Calculated properties

When a surface Ti atom (bonded to 4 O, and to O of the adsorbate; 1.5 Å below the adsorbate-free surface's top heavy atom) beside the adsorbed product of the step OH* + EtOH → OEt* + H2O on anatase TiO2(001) hydroxylated to 4.7 terminal OH groups/nm² (coverage = 0.78/nm2) is calculated with r2SCAN+rVV10 (remark: the real surface's full reconstruction is left out; the product may have lower forms), the shortest bond length Ti-O is 1.77 Å, the longest bond length Ti-O is 2.03 Å and the bond length Ti-O (to the adsorbate) is 1.82 Å.